TiSi3C4 in P3m1, -0.8% biaxial strain in the (0001) plane | PBEsol | out-of-plane strain ε_⊥ for the (0001) orientation: 0.304 %
rhombohedral Zr3NbC4 in R-3m, rhombohedral, +1% biaxial strain in the (0001) plane | PBEsol | out-of-plane strain ε_⊥ for the (0001) orientation: -0.601 %
rhombohedral CdHgZn2Te4 in R3m, rhombohedral, +1.5% biaxial strain in the (0001) plane | PBEsol | out-of-plane strain ε_⊥ for the (0001) orientation: -1.072 %
YFe5 in P6/mmm, -1% biaxial strain in the (0001) plane | PBEsol | out-of-plane strain ε_⊥ for the (0001) orientation: 0.632 %
hexagonal TiMn2 in P6_3/mmc, hexagonal, -2.25% biaxial strain in the (0001) plane | r²SCAN | out-of-plane strain ε_⊥ for the (0001) orientation: 2.388 %
hexagonal MnFeGe in P6_3/mmc, hexagonal, +1% biaxial strain in the (0001) plane | PBEsol | out-of-plane strain ε_⊥ for the (0001) orientation: -0.463 %
Cu2SSe in P3m1, +1.5% biaxial strain in the (0001) plane | LDA | out-of-plane strain ε_⊥ for the (0001) orientation: -0.756 %
trigonal VPtS2Se2 in P-3m1, trigonal, -0.8% biaxial strain in the (0001) plane | PBE+D3(BJ) | out-of-plane strain ε_⊥ for the (0001) orientation: 1.314 %
Bi2SbSe3 in P3m1, +1% biaxial strain in the (0001) plane | PBE+D3(BJ) | out-of-plane strain ε_⊥ for the (0001) orientation: -1.135 %
hexagonal LuLaRu6Si4 in P6/mmm, hexagonal, -3% biaxial strain in the (0001) plane | r²SCAN | out-of-plane strain ε_⊥ for the (0001) orientation: 2.501 %
hexagonal NiCo2SiGe in P-6m2, hexagonal, -1.5% biaxial strain in the (0001) plane | PBE | out-of-plane strain ε_⊥ for the (0001) orientation: 1.002 %
Hf2CN in R-3m, +0.5% biaxial strain in the (0001) plane | PBEsol | out-of-plane strain ε_⊥ for the (0001) orientation: -0.317 %
trigonal Zn2SSe in P3m1, trigonal, +1.5% biaxial strain in the (0001) plane | PBE | out-of-plane strain ε_⊥ for the (0001) orientation: -0.849 %
hexagonal Ge3Hf3N8 in P-6, hexagonal, -1% biaxial strain in the (0001) plane | PBEsol | out-of-plane strain ε_⊥ for the (0001) orientation: 0.616 %
rhombohedral LiBiTi2O6 in R3, rhombohedral, +1% biaxial strain in the (0001) plane | r²SCAN | out-of-plane strain ε_⊥ for the (0001) orientation: -0.451 %
rhombohedral Ge2SiN4 in R3m, rhombohedral, -1.5% biaxial strain in the (0001) plane | PBE | out-of-plane strain ε_⊥ for the (0001) orientation: 0.415 %
trigonal Ga2BAl3N6 in P31m, trigonal, -1% biaxial strain in the (0001) plane | PBEsol | out-of-plane strain ε_⊥ for the (0001) orientation: 0.501 %
rhombohedral Ti3Hf2C2N3 in R3m, rhombohedral, -2.4% biaxial strain in the (0001) plane | PBE | out-of-plane strain ε_⊥ for the (0001) orientation: 1.416 %
paraelectric LiNbO3 in R-3c, -3% biaxial strain in the (0001) plane | PBEsol | out-of-plane strain ε_⊥ for the (0001) orientation: 2.450 %
rhombohedral Zr2MnCoSe2 in R3m, rhombohedral, -3% biaxial strain in the (0001) plane | PBE | out-of-plane strain ε_⊥ for the (0001) orientation: 3.451 %
rhombohedral AgAlSSe in R3m, rhombohedral, +3% biaxial strain in the (0001) plane | PBE | out-of-plane strain ε_⊥ for the (0001) orientation: -2.357 %
rhombohedral LaLuAl2O6 in R32, rhombohedral, +1% biaxial strain in the (0001) plane | PBE | out-of-plane strain ε_⊥ for the (0001) orientation: -0.468 %
trigonal GaAl3N4 in P3m1, trigonal, +1.5% biaxial strain in the (0001) plane | PBEsol | out-of-plane strain ε_⊥ for the (0001) orientation: -0.851 %
rhombohedral InGaAl2P4 in R3m, rhombohedral, -3% biaxial strain in the (0001) plane | PBEsol | out-of-plane strain ε_⊥ for the (0001) orientation: 1.728 %
rhombohedral Fe3SnGe in R3m, rhombohedral, -2.25% biaxial strain in the (0001) plane | PBE | out-of-plane strain ε_⊥ for the (0001) orientation: 1.296 %
trigonal HgZnSe2 in P3m1, trigonal, -1% biaxial strain in the (0001) plane | r²SCAN | out-of-plane strain ε_⊥ for the (0001) orientation: 0.779 %
4H-SiC in P6_3mc, hexagonal, +4.5% biaxial strain in the (0001) plane | PBE | out-of-plane strain ε_⊥ for the (0001) orientation: -0.757 %
hexagonal Li2AuP in P6_3/mmc, hexagonal, +2.4% biaxial strain in the (0001) plane | PBEsol | out-of-plane strain ε_⊥ for the (0001) orientation: -0.734 %
rhombohedral LaBiAl2O6 in R32, rhombohedral, +2% biaxial strain in the (0001) plane | r²SCAN | out-of-plane strain ε_⊥ for the (0001) orientation: -0.911 %
2H β-GaSe, -2.25% biaxial strain in the (0001) plane | PBE+D3(BJ) | out-of-plane strain ε_⊥ for the (0001) orientation: 1.172 %
trigonal GaAl2AsSb2 in P3m1, trigonal, -2.25% biaxial strain in the (0001) plane | PBE | out-of-plane strain ε_⊥ for the (0001) orientation: 1.123 %
rhombohedral CrNi3 in R-3m, rhombohedral, -2.4% biaxial strain in the (0001) plane | PBE | out-of-plane strain ε_⊥ for the (0001) orientation: 1.500 %